First-principles data

A surface Al atom (bonded to 5 O; 1.4 Å below the adsorbate-free surface's top heavy atom; one of 2 alike) beside reacted TaBr5 (turned into Br5HOTa (with OH from the slab, with no bond to the surface)) on hydroxyl-terminated α-Al$_{2}$O$_{3}$(0001) at a bridging OH coverage of 15.3 nm⁻² (θ = 0.73 nm⁻²) was studied in r²SCAN+rVV10 (remark: other products may be lower), where its minimum Al–O bond length equals 1.78 Å and its Al-O bond length (max) equals 1.91 Å.